Crystal & Symmetry & System & Method & Remark & Result \\
\hline
amorphous In-Ga-Zn oxide (In:Ga:Zn = 2:1:1) & - & Ga atom (bonded to 4 O; 3.68 Å from the defect) at an O vacancy (charge 0; the missing O was bonded to 1 In, 1 Ga and 1 Zn; nearest metals Ga at 1.5 Å, In at 1.7 Å, Zn at 2.0 Å, Ga at 3.1 Å and Zn at 3.5 Å) & LAK on r²SCAN geometries & such values missed their lab check; a learned potential made the glass; the sign means little, as η is near 1 & ⁷¹Ga C_Q 16.3 MHz \\
free-standing (110) slab of tetragonal (P42/nmc) HfO$_2$ with 6 cation layers & - & indexed with a = 3.6 Å, b = 3.6 Å, c = 5.2 Å, coverage of 4 H$_2$O per 26 Å² on each surface & HSE06 on r²SCAN+rVV10 geometries & not checked against measurements; some molecules are loosely bound and turn easily; sensitive to the arrangement of H; the k-mesh can miss a band edge & EA (bulk band edge, mean of both faces) 1.10 eV \\
amorphous gallium-zinc oxide (5:1 Ga:Zn) & - & O atom (bonded to 3 Ga; 3.00 Å from the defect) at interstitial H (charge -1; as a hydroxyl; nearest metals Ga at 2.5 Å, Ga at 2.6 Å, Ga at 2.6 Å, Ga at 2.7 Å and Ga at 2.8 Å) & r²SCAN & such values missed their lab check; a learned potential made the glass; metals trap two of the electrons, and in HSE06 such forms are almost never as stable as charge +1 & ¹⁷O quadrupolar coupling constant C_Q 4.37 MHz; quadrupolar asymmetry parameter η$_Q$ 0.27 \\
a Si dangling bond (backed by two Si and one O) with added OH near the interface of HfO2 on Si(001) & - & 0.5 Å into the Si from interface 1, the upper (001) face of Si against HfO2 & HSE & one site in one model; the site was built around H, so may be tight; a lower structure may be missing; not checked against measurements & passivation reaction energy (negative if exothermic) exchanging atoms with O2 molecules and H2 molecules (Fermi level at mid-gap of Si) -4.78 eV; energy of passivation by H$_2$O with elimination of 1/2 H$_2$ (E$_F$ midway between the Si VBM and CBM, negative if exothermic) -2.17 eV \\
alpha-quartz germanium(IV) oxide & P3$_1$21 & nitrogen dopant on an oxygen site, charge +1, spin 1, about C1 symmetry, nucleus: N with 2 Ge at 1.93 to 1.95 Å, part of the defect and with the most spin & r²SCAN on HSE06 geometries & a lower, rearranged state exists; in a test radical the isotropic part was over 25% off the all-electron value & ¹⁴N Fermi contact hyperfine constant 57.4 MHz; ¹⁴N dipolar HFCC A$_{dip}$ (A∥ = A$_{iso}$ + 2A_dip) -21.7 MHz \\
O-terminated TiN(111) with 1 ML O on the sites of the next N layer and H on 1/3 of the O atoms & - & reaction O-H* + Ru(EtCp)2 → O-Ru(EtCp)* + EtCpH (Ru(EtCp)2 = bis(ethylcyclopentadienyl)ruthenium) at a full inhibitor layer of trimethoxy(propyl)silane (bound by Si(nPr)(OMe)3 + H* → SiC5H13O2* + CH4O; 1.8 per nm²), 1.62 nm² supercell & rev-vdW-DF2//r²SCAN+rVV10 & not checked against measurements; an unconfirmed saddle & apparent barrier (transition state vs. separated reactants) 2.14 eV; surface reaction barrier starting from the adsorbed state 2.83 eV; transition-state destabilization by the inhibitor (positive if raised), inhibited minus uninhibited surface at their respective best sites 1.09 eV \\
decomposition of the SiN adsorbate to N and Si adatoms on silicon-terminated tetragonal WSi$_2$(112) & - & - & rev-vdW-DF2 & this method missed its lab check; the surface itself rearranges; the saddle has no imaginary mode on a rigid slab & transition-state energy relative to the adsorbed reactant 0.52 eV \\
wurtzite GaN alloyed with B at 8.33% of the cation sites & - & (0001) thin film under 0% biaxial strain, one quasirandom Ga$_{44}$B$_4$N$_{48}$ supercell & r²SCAN+rVV10 & this method missed its lab check & optical dielectric constant normal to the c-axis 5.37; optical dielectric constant along the c-axis 5.55 \\